Computed values

BiSc6Se4 [Cmcm] / r2SCAN meta-GGA / volume 22 Å³ per atom
La6Rh2IrN [R3, rhombohedral] / r2SCAN meta-GGA / volume 28 Å³ per atom